Simulation summary

When Mo2O2ICl7 [P1] is calculated with LDA, the average electron effective mass is 1.36 m0.